First-principles data

formula	space group	system	theory	remark	formation enthalpy [eV]
cubic Al<sub>16</sub>Rh<sub>7</sub>Ti<sub>6</sub>	Fm-3m, #225	neutral Al vacancy (VAl) (9-fold site), relative to the pure elements, supercell of 29 atoms	LDA	doubtful: it includes the strain energy of another functional's geometry	3.1
tetragonal BrTe<sub>2</sub>Tl<sub>5</sub>	I4/mcm, #140	neutral Tl vacancy (VTl) (12-fold site), relative to the pure elements, supercell of 32 atoms	LDA	doubtful: it includes the strain energy of another functional's geometry	1.0
Cd2SSe	R3m	neutral H interstitial, 48-atom cell, from the pure elements	r²SCAN+D3(BJ)-ATM	doubtful: it includes the strain energy of another functional's geometry	1.8
FrTl2Cl3	I4/mmm	neutral Cl vacancy (next to 1 Fr and 5 Tl), 30-atom cell, from the pure elements	HSE06	doubtful: it includes the strain energy of another functional's geometry	3.4
Hg3Zn3S4Se2	Pmm2	neutral H interstitial, 24-atom cell, from the pure elements	r²SCAN	-	1.5
rhombohedral C<sub>3</sub>Hf<sub>2</sub>NTi<sub>2</sub>	R-3m, #166	neutral N vacancy (VN), relative to the pure elements, supercell of 32 atoms	PBEsol	-	2.8
Sc5Se4S	Immm	neutral Sc vacancy (site 3 of 3), 30-atom cell, from the pure elements	MS-PBEl	doubtful: it includes the strain energy of another functional's geometry	0.2
hexagonal AlC<sub>2</sub>Ta<sub>2</sub>Zr	P6<sub>3</sub>/mmc, #194	neutral C vacancy (VC), relative to the pure elements, supercell of 48 atoms	PBEsol	-	2.3
rhombohedral Cd<sub>5</sub>Se<sub>8</sub>Sn<sub>3</sub>	R-3m, #166	neutral Sn on the Cd site (SnCd) (site 2 of 3), relative to the pure elements, supercell of 32 atoms	GAM	doubtful: it includes the strain energy of another functional's geometry	0.4
trigonal CNSn<sub>2</sub>Zr<sub>4</sub>	P-3m1, #164	neutral Sn on the Zr site (SnZr) (next to 3 C), relative to the pure elements, supercell of 32 atoms	PBEsol	-	4.1
tetragonal PdPt<sub>6</sub>V	P4/mmm, #123	neutral O interstitial defect (O<sub>i</sub>), relative to the pure elements, supercell of 32 atoms	r²SCAN	-	2.9
orthorhombic AlAu<sub>5</sub>Pd<sub>6</sub>	Immm, #71	neutral Pd vacancy (VPd) (next to 2 Al, 6 Au and 5 Pd), relative to the pure elements, supercell of 24 atoms	PBEsol	doubtful: it relaxed to a cell whose proportions differ from the given one's by over 8%	1.2
LuSi2TaO8	I-4m2	neutral Si vacancy (site 2 of 2), 36-atom cell, from the pure elements	PBEsol	-	11.4
ScAg8	I4/mmm	neutral Sc-on-Ag antisite (next to 11 Ag and 1 Sc), 27-atom cell, Ag-rich	HSE06	doubtful: it includes the strain energy of another functional's geometry	0.1
triclinic Pb<sub>6</sub>STe<sub>5</sub>	P-1, #2	neutral S on the Te site (STe) (site 3 of 3), relative to the pure elements, supercell of 24 atoms	r²SCAN	-	-0.2
tetragonal Al<sub>3</sub>MoSc<sub>4</sub>	I4/mmm, #139	neutral Sc on the Al site (ScAl) (8-fold site), relative to the pure elements, supercell of 32 atoms	r²SCAN+SOC	doubtful: it includes the strain energy of another functional's geometry	1.8
K2BaTa3O9	P-3m1	neutral Ba interstitial, 30-atom cell, from the pure elements	HSE06	doubtful: it includes the strain energy of another functional's geometry	5.4
monoclinic Al<sub>2</sub>CuNi	Cm, #8	neutral Al vacancy (VAl) (next to 9 Al and 3 Ni), relative to the pure elements, supercell of 36 atoms	MACE-MPA-0 (machine-learned potential)	-	1.3
rhombohedral GaMg<sub>3</sub>	R-3m, #166	neutral Ga vacancy (VGa) (site 2 of 2), 32-atom host supercell, Mg-rich regime	PBEsol	-	1.0
tetragonal Mo<sub>2</sub>TaW<sub>5</sub>	I4/mmm, #139	neutral Mo vacancy (VMo), relative to the pure elements, supercell of 32 atoms	r²SCAN+SOC	-	4.3
trigonal PtS<sub>3</sub>SnTe	P3m1, #156	neutral Te vacancy (VTe), relative to the pure elements, supercell of 24 atoms	HSE06	doubtful: it includes the strain energy of another functional's geometry	-0.4
monoclinic ordered In<sub>0.2</sub>Ga<sub>0.8</sub>P<sub>0.5</sub>Sb<sub>0.5</sub>	Cm, #8	neutral Sb vacancy (VSb) (site 1 of 5), relative to the pure elements, supercell of 40 atoms	r²SCAN	doubtful	2.5
monoclinic AgS<sub>2</sub>Y	C2/m, #12	neutral Y vacancy (VY), relative to the pure elements, supercell of 32 atoms	HSE06	doubtful: it includes the strain energy of another functional's geometry	10.2
tetragonal MnNi<sub>5</sub>P	P4/mmm, #123	neutral Mn vacancy (VMn), relative to the pure elements, supercell of 28 atoms	PBEsol	-	2.4
triclinic Ga<sub>6</sub>InSb<sub>7</sub>	P1, #1	neutral Ga vacancy (VGa) (site 4 of 6), relative to the pure elements, supercell of 28 atoms	PET-OMAD-S+D3(BJ) (machine-learned potential)	-	1.8
monoclinic MgNa<sub>4</sub>Se<sub>6</sub>Si<sub>2</sub>	C2, #5	neutral Mg on the Na site (MgNa) (site 3 of 4), relative to the pure elements, supercell of 26 atoms	HSE06	doubtful: it includes the strain energy of another functional's geometry	2.0
tetragonal GeMoSi	P4/nmm, #129	neutral Si vacancy (VSi), relative to the pure elements, supercell of 24 atoms	r²SCAN	-	2.7
monoclinic Co<sub>6</sub>Cu<sub>5</sub>Ru	Pm, #6	neutral Cu vacancy (VCu) (next to 5 Co and 7 Cu), relative to the pure elements, supercell of 48 atoms	PET-OMat-S (machine-learned potential)	-	1.3
monoclinic Pb<sub>6</sub>SSe<sub>6</sub>Sn	Cm, #8	neutral Pb vacancy (VPb) (site 4 of 6), relative to the pure elements, supercell of 42 atoms	LDA	doubtful: it includes the strain energy of another functional's geometry	2.3
tetragonal Pt<sub>9</sub>SnZr<sub>2</sub>	P4/mmm, #123	neutral Pt vacancy (VPt) (site 2 of 4), relative to the pure elements, supercell of 24 atoms	r²SCAN	-	2.0
trigonal F<sub>6</sub>IrNaRb	P312, #149	neutral H interstitial defect (H<sub>i</sub>), relative to the pure elements, supercell of 27 atoms	r²SCAN+D3(BJ)	-	-0.1
tetragonal GeNi<sub>5</sub>Si	P4/mmm, #123	neutral Ge vacancy (VGe), relative to the pure elements, supercell of 28 atoms	r²SCAN	-	3.8